DFT results

compound & symmetry & system & functional & remark & result \\
\hline
Sr2MgWO6(001) surface & I4/m & - & r2SCAN+rVV10 & from the mean of two faces 1.6 eV apart & depth of the valence band maximum below the vacuum level in semilocal DFT 5.61 eV; depth of the conduction band minimum below the vacuum level in semilocal DFT 2.16 eV \\
DyRhH2 & P4/mmm & - & r2SCAN & - & bulk modulus K 127 GPa \\
HfRuP(11-21) surface & P-62m & - & the study of adsorption in HSE06+D4 (starting from r2SCAN's structures) & - & energy change on hydrogen adsorption using the HSE06 hybrid functional with Grimme's D4 dispersion -1.24 eV \\
Mg4O(AsO4)2 & P21/c & - & DD-r2SCANH with spin-orbit coupling & - & theoretical band-gap energy 7.43 eV \\
AgSbTe & Pnma & neutral vacant antimony site (Va_Sb) & r2SCAN+rVV10 & - & vacancy-induced change in total magnetic moment 0.00 μ_B \\
CaTiF5(11-2) surface & C2/c & - & r2SCAN & - & ionization potential 3.82 eV \\
CaY3Ir8 & R3m & - & r2SCAN & - & modulus of elasticity in shear 83 GPa; modulus of elasticity in tension 220 GPa \\
Sr2Pt2Cu & Immm & - & r2SCAN & - & bulk modulus K 77 GPa \\
PbCuF6 & P-1 & - & r2SCAN+rVV10 & - & atomic volume 13.2 Å^3/atom \\
Ta2Pd3 & I4/mmm & (001) surface & r2SCAN & - & E_vac − E_F 4.22 eV \\
TlPaO3 & Pm-3m & - & HSE06 & - & theoretical band-gap energy 4.15 eV \\
La2Al3Si & Pmm2 & - & r2SCAN & - & theoretical density 4.39 g/cm³; E_compound − E_competing phases 8 meV/atom; E_coh per atom 4.52 eV per atom; DOS at E_F 0.39 per eV per atom \\
CdSiN2(110) surface & I-42d & - & r2SCAN+rVV10 & - & ionization potential 5.78 eV \\
Ni2TiO4 & Fd-3m & - & r2SCAN+U & - & atomic volume 10.4 Å^3/atom \\
beta-Si3N4 & - & iron replacing silicon (Fe_Si) & the study of a defect (r2SCAN, along one configuration coordinate) & - & full width at half maximum of the defect emission at 300 K 0.60 eV; Huang–Rhys parameter S of the defect center 5.0 \\
Ag2BeSiS4(010) surface & Pc & - & r2SCAN & - & adsorption energy of intact CH4 (r²SCAN) -0.11 eV \\